compound, symmetry, system, functional, V/N [A^3/atom]
trigonal ordered Mg0.25Hg0.75Te, P3m1, -, PET-OMat-S (machine-learned potential), 36.3
orthorhombic CaNiC2, Amm2, -, PBEsol, 12.2
cubic TaRuAs, F-43m, -, LAK, 18.0
Al2BP2As, I-4m2, -1% uniaxial strain along [100], r²SCAN, 18.0